## orthorhombic La2InGa2 (Pbam)
r²SCAN results
calculated density: 6.63 g/cc
energy relative to competing phases: 15 meV/atom
cohesive energy per atom: 3.92 eV per atom
N(E_F): 0.34 per eV per atom

## orthorhombic FeOBr (iron oxybromide) (I212121)
GGA-PBE results
calculated density: 2.89 g/cc
cohesive energy per atom: 4.04 eV per atom